calcium orthovanadate [#12] | DFT (r2SCAN) | lattice constant a 9.800 Å | lattice constant b 5.506 Å | lattice constant c 6.880 Å | density 3.442 g/cm³ | mean distance to the nearest neighbour 1.845 Å | β of the conventional cell 114.5 °; vs lab value: Ca3V2O8 (II, trigonal, R3c): density = 3.172 g/cm³
Ti2Ag3 [#129] | DFT (PBEsol) | net magnetic moment 0.11 μB/atom
Ba3As2S8 [P-3m1], -0.75% biaxial strain in the (0001) plane | DFT (PBEsol) | onset of strong absorption (10 per μm) 2.838 eV | reflectance at 589 nm 23.34 % | refractive index at 589 nm 2.852 | extinction coefficient at 589 nm 0.206 | refractive index at 193 nm 2.109 | extinction coefficient at 193 nm 2.218
Ti5WRe4 [#123], under 4 GPa | DFT (PBEsol) | volume 14.6 Å³/atom